[PBEsol ΔSCF on HSE06 geometries] a-Y2O3-coated a-SiO2, Y atom (bonded to 7 O at 2.25 to 2.64 Å; 2.8 Å into the amorphous Y2O3 from the interface) in a stack (remark: atoms' shifts narrowly missed their lab check; one small model of the interface): Y 3d binding energy shift relative to the average inside the amorphous Y2O3 = 0.02 eV, initial-state ΔBE(Y 3d) vs. mean line in the a-Y2O3 interior = -0.04 eV, final-state contribution to the Y 3d core-level shift relative to the mean line inside the amorphous Y2O3 = 0.06 eV
[PBEsol ΔSCF on r2SCAN geometries] cubic Y2O3 [Ia-3], native O interstitial adjacent to a H interstitial (O_i–H_i), charge -1, atom: Y with 1 H at 2.12 Å and 7 O at 2.28 to 2.42 Å, 2.1 Å from the defect (remark: such values missed their lab check, which had only other elements): Y 3d BE shift referenced to the same crystallographic site in the pristine host = -0.22 eV, Y 3d XPS chemical shift vs. the mean of all yttrium sites in the defect-free crystal = -0.25 eV
[HSE06 ΔSCF on r2SCAN geometries] anatase TiO2 [I41/amd], Y on Ti's site next to interstitial H, charge 0, atom: Y with 6 O at 2.11 to 2.29 Å, part of the defect (remark: such values missed their lab check, which had only other elements): Y 3d core-level binding energy shift relative to substitutional Y on the Ti site in charge state -1 = 0.39 eV
[r2SCAN ΔSCF] monoclinic HfO2 [P2_1/c], H interstitial adjacent to Hf-site Y (H_i–Y_Hf), charge 0, atom: Y with 7 O at 2.15 to 2.35 Å and 1 H at 2.71 Å, part of the defect (remark: such values missed their lab check, which had only other elements): Y 3d core-level binding energy shift relative to substitutional Y on the Hf site in charge state -1 = 0.44 eV, initial-state component of the Y 3d XPS chemical shift, referenced to yttrium substituting for hafnium in the -1 charge state = 0.42 eV, final-state screening term in ΔEB(Y 3d) relative to Y_Hf(q = -1) = 0.02 eV